* O dangling bond (backed by two Hf) with F in place of the O near the interface of amorphous HfO2 on monolayer WS2, 1.2 Å deep in a-HfO2, measured from interface 1: HISS (remark: one site in one model; shallow levels aren't counted) most stable charge state from VBM to CBM of ML WS2 0.00 e